DFT results

Ga2AlAs3 (space group No. 44) by r2SCAN+D3(BJ)-ATM → formation energy from the elements -0.50 eV per atom
CsCl-type CoFe(110) slab, d_slab = 10.0 Å by GGA-PBEsol (remark: doubtful: it includes the strain energy of another functional's geometry) → γ_surf 2.66 J/m²
ordered SnSe0.5Te0.5 (space group No. 11) by HSE06@PBE → calculated smallest direct gap 0.962 eV
AgGaTe2 (space group I-42d), (110) surface, 4.4 Å film by GGA-PBE → ionisation energy 5.23 eV
GaSb (gallium antimonide) (space group No. 119), (100) surface plane, d_slab = 21.8 Å by PET-OMAD-S (machine-learned potential) → γ_surf 0.38 J/m²
ordered Mg0.5Zn0.5F2 (space group No. 65) by GGA-PBE → bulk modulus B_0 95 GPa
orthorhombic zinc monoantimonide(010) slab (space group No. 61), d_slab = 11.5 Å by PBE0@PBE → E_vac − E_CBM 3.57 eV
LuCoMnSi2(100) slab (space group No. 119), d_slab = 3.9 Å by GGA-PBE → WF 4.01 eV
ordered W0.5Mo0.5S1.5Te0.5 (space group No. 156), nitrogen-for-sulfur substitution (N(S)) (site 3 of 3), 1-in-12 replacement by DFT-LDA (remark: doubtful: it includes the strain energy of another functional's geometry) → substitution energy E_sub 1.35 eV
CsKPdBr4 (space group No. 47), neutral palladium monovacancy (V(Pd)), supercell size: 28 atoms by GGA-PBE → cell spin magnetic moment 2 μB, maximum site-projected spin moment 0.391 μB
TaSTe (space group R3m), sheet, 2 layers by DFT-LDA → N(E) within ~0.2 eV of E_F 0.986 states/eV per atom
SnSSe (space group No. 8), 2D sheet, 2 monolayers by vdW-DF-C09 → cleavage energy E_cl 0.41 J/m²
NbMnP(010) slab (space group No. 62), d_slab = 3.6 Å by DFT-LDA (remark: doubtful: it includes the strain energy of another functional's geometry) → γ_surf 3.06 J/m²
GeSi2N4 (space group Pm), neutral N vacancy (site 8 of 8), 28-atom cell, from the pure elements by MACE-MPA-0 (machine-learned potential) → formation energy E_f 4.78 eV
Fe3Co(010) slab (space group No. 65), d_slab = 6.0 Å by EAM (force field) → γ_surf 1.61 J/m²
ordered ThSi0.5Ge0.5O4 (space group No. 119) by GGA-PBEsol → polycrystalline longitudinal sound velocity 5.944 km/s, transverse elastic wave velocity in the polycrystal 2.847 km/s, Debye temperature from elastic wave velocities 397.3 K